Computed values

* tetragonal GeSn2Zn3O6 (P4mm), at 2 GPa: r2SCAN+rVV10 (remark: doubtful) CBM effective mass 0.63 m₀
* LaYO3 (Imma): HSE06 (remark: doubtful: it includes the strain energy of another functional's geometry) heat of formation -3.64 eV/atom
* hexagonal Sc3CuSiSe7 (P63): PET-MAD-S 1.6+D3(BJ) (machine-learned potential) (remark: without LO-TO splitting) top zone-centre optical mode 431 cm⁻¹
* monoclinic PdCrSe4 (P2/m): r²SCAN electronic density of states near the Fermi level (within about 0.2 eV) 0.386 states/eV per atom, spin polarization ratio near the Fermi energy 26.61 %, largest on-site spin moment 2.962 Bohr magnetons
* cubic FrKGaAgCl6 (F-43m), on the lattice of FrKScAgCl6: PBEsol median of the optical transition energies 7.750 eV
* rhombohedral Co2PtAl4 (R-3m): HSE06 elastic stiffness coefficient c33 293.4 GPa, elastic stiffness coefficient c44 98.11 GPa, ν (Hill average) 0.248, polycrystalline longitudinal elastic wave velocity vl 6.388 km/s, polycrystalline transverse sound velocity 3.698 km/s, Debye temperature from elastic constants 516.2 K
* In4Cd3 (R-3m), at 4.5 GPa: r²SCAN density 8.201 g/cm^3, average nearest-neighbor distance ⟨dNN⟩ 3.082 Å, relative volume variation -8.892 %
* monoclinic vanadium(IV) telluride: BEEF-vdW electronic density of states near the Fermi level (within about 0.4 eV) 0.671 states/eV per atom